* HfPtNi₂ (P4/mmm): BEEF-vdW lowest optical phonon at the zone centre (negative if imaginary) 106.2 cm⁻¹